Compound & Symmetry & Method & net magnetic moment μ [μB per atom] \\
\hline
monoclinic ZnInGaO₄ & P2₁/m, No. 11 & r²SCAN+rVV10 & 0.00 \\